cubic V3TiN4 in Pm-3m by SevenNet-l3i5 (machine-learned potential) => polycrystalline shear modulus in the Voigt-Reuss-Hill approximation 55.90 GPa, Young's modulus (Voigt–Reuss–Hill average) 157.0 GPa, highest zone-center phonon frequency of the computed cell 452.2 cm-1, Poisson's ratio νH in the Hill approximation 0.404, longitudinal wave speed cL in a polycrystal 7.670 km/s, polycrystalline transverse sound velocity 3.075 km/s
hexagonal NiPdCo4 in P-6m2 by PET-OMat-S (machine-learned potential) => polycrystalline shear modulus in the Voigt-Reuss-Hill approximation 87.04 GPa, Young's modulus (Voigt–Reuss–Hill average) 224.4 GPa, single-crystal elastic constant C11 309.6 GPa, single-crystal elastic constant C12 128.6 GPa, single-crystal elastic constant C13 97.23 GPa, single-crystal elastic constant C33 331.5 GPa